[optB88-vdW] HfTaSe4 (space group No. 164), neutral vacant Hf site, supercell size: 24 atoms: electronic density of states near the Fermi level (within about 0.4 eV) = 0.626 states/eV per atom
[DFT (PBEsol)] Fe2CoNi2(110) (space group No. 107), 3.5 Å thick film: electronic density of states near the Fermi level (within about 0.2 eV) = 1.157 states/eV per atom, degree of spin polarisation around EF = -70.97 %, maximum site-projected spin moment = 2.888 Bohr magnetons
[PBE+D3(BJ)] 2H β-gallium(II) selenide, Ge-on-Ga substitution, site fraction 1/16: a-axis length = 3.790 Å, c = 15.95 Å, average distance from the impurity site to the 4 nearest atoms = 2.546 Å, change in cell volume per atom = 0.402 %
[DFT (LDA)] Sn3S2Se4 (space group No. 8), freestanding sheet, number of layers: 2 (remark: doubtful): electron band mass = 0.31 mₑ
[DFT (PBEsol)] cubic Laves phase HfFe2, neutral vacant Fe site, supercell size: 24 atoms: electronic density of states near the Fermi level (within about 0.4 eV) = 0.933 states/eV per atom, degree of spin polarisation around EF = -10.68 %, cell spin magnetic moment = 21.86 Bohr magnetons, maximum site-projected spin moment = 1.822 Bohr magnetons
[optB88-vdW] L12 MnNi3 (space group Pm-3m): electronic density of states near the Fermi level (within about 0.4 eV) = 1.020 states/eV per atom, degree of spin polarisation around EF = 15.48 %, maximum site-projected spin moment = 3.105 Bohr magnetons; vs lab value: ordered moment 3.18 μB (powder, for Mn, ordered, W = 0.905, neutron diffraction)
[BLYP] chromium tetraboride (CrB4) (space group No. 71), (110)-oriented surface, 7.2 Å thick film (remark: doubtful: it includes the strain energy of another functional's geometry): surface energy γ = 1.69 J m-2
[DFT (r2SCAN)] Ni3Sn(100) (space group No. 59), 6.3 Å thick film: vacuum work function = 4.80 eV
[rigid-ion Morse (force field)] Sn2SiGeO8 (space group Immm) (remark: doubtful: the cell and its end members may not have kept one structure): formation energy referenced to the Immm phases of SnGeO4 and SnSiO4 = -2.209 meV per atom
[DFT (PBEsol)] TiNbO4(100) (space group No. 119), 7.8 Å thick film: surface energy γ = 0.67 J m-2
[PET-MAD-S 1.6 (machine-learned potential)] InGa2AlSb4 (space group No. 46): bulk modulus B = 47 GPa
[DFT (r2SCAN)] ordered Sn0.5Si0.5O2 (space group No. 3): calculated energy gap = 3.36 eV
[PBE+D3(BJ)] Sn4Se3S5 (space group Cm), sheet, 1 layer: cleaving energy = 0.34 J m-2
[DFT (PBEsol)] gamma-germanium(IV) nitride (space group No. 227), neutral vacant Ge site (6-fold site), Ge-rich environment, 28 atoms per supercell: formation energy = 7.73 eV
[DFT (PBEsol)] chalcopyrite MgSiN2 (space group I-42d), neutral Mg-on-Si antisite, 32-atom cell, from the pure elements: formation energy = 6.11 eV
[r2SCAN+rVV10] rutile-type silicon dioxide(100), 8.4 Å thick film: electron affinity = 3.69 eV; vs lab value: SiO2 (phase not stated): electron affinity 0.9 eV
[DFT (PBEsol)] Co2B (space group I4/mcm), (101) surface, 4.8 Å film: vacuum work function = 4.89 eV
[DFT (PBE)] InGa5As5Sb (space group No. 156), neutral Sb-on-Ga antisite defect (site 5 of 5), vs. pure elements, 36 atoms/cell (remark: doubtful: it includes the strain energy of another functional's geometry): formation energy = 2.14 eV
[DFT (PBEsol)] Ga2Al2SiO8 (space group No. 12) (remark: doubtful): reciprocal of the direction-averaged inverse hole effective mass = 4.111 mₑ
[DFT (PBEsol)] Ga3PAsSb (space group No. 44): a-axis length = 4.052 Å, lattice parameter b = 4.053 Å, c = 17.22 Å
[vdW-DF] PtPdSi2 (space group No. 31): formation energy = -0.43 eV per atom
[optB88-vdW] TaWS2Se2 (space group No. 156) (remark: doubtful): electronic density of states near the Fermi level (within about 0.4 eV) = 0.345 states/eV per atom
[LAK] ordered SnSe1.25S0.75 (space group No. 8), Br-on-S substitution (site 1 of 3), site fraction 1/6: calculated largest eigenvalue gap in the neighborhood of the Fermi level = 0.896 eV, calculated energy of the lowest unoccupied state relative to the highest occupied state = 0.000 eV
[EAM (force field)] NiCuAl(11-20) (space group No. 156), 6.6 Å thick film: surface energy γ = 1.53 J m-2
[DFT (LDA)] Si3C (space group No. 156), neutral C self-interstitial, Si-rich environment, 36 atoms per supercell (remark: doubtful: it includes the strain energy of another functional's geometry): formation energy = 1.26 eV
[DFT (PBE)] ordered W0.5Mo0.5(110) (space group No. 123), 6.7 Å thick film: electronic density of states near the Fermi level (within about 0.2 eV) = 1.039 states/eV per atom
[DFT (PBEsol)] BaCO3 (space group C2/m): minimum distance between any two atoms = 1.282 Å
[PET-OMat-S+D3(BJ) (machine-learned potential)] BiSbSe2Te (space group No. 160), freestanding sheet, number of layers: 3: cleaving energy = 0.41 J m-2
[r2SCAN+rVV10] rhombohedral indium monoselenide, Sn-on-In substitution (site 1 of 2), site fraction 1/14: calculated largest eigenvalue gap in the neighborhood of the Fermi level = 0.516 eV, calculated energy of the lowest unoccupied state relative to the highest occupied state = 0.000 eV; vs lab value: undoped InSe (γ, R3m): band gap 1.29 eV
[RPBE] HfPtSi (space group No. 62), In-on-Si substitution, site fraction 1/8 (remark: doubtful: it includes the strain energy of another functional's geometry): energy of substitution = 2.43 eV
[PET-OMat-S (machine-learned potential)] C15 TaCo2 (space group Fd-3m), Fe substituting for Co, 1 in 16: energy of substitution = 0.06 eV
[DFT (PBEsol)] rutile magnesium fluoride(001), 13.7 Å thick film: electron affinity = 1.72 eV